DFT results

compound & case & method & remark & binding energy with an adjacent nickel vacancy, positive when binding is favorable [eV] & barrier to jump into a neighbouring Ni vacancy [eV] \\
\hline
Ir at an Ni site in a-Ni$_{50}$Ta$_{50}$ & arithmetic mean over sites & RPBE on r²SCAN geometries & not checked against measurements; a learned potential made the glass; only 2 sites gave a value; sites were chosen for an easy hop of the host's atom & 0.30 & 1.65 \\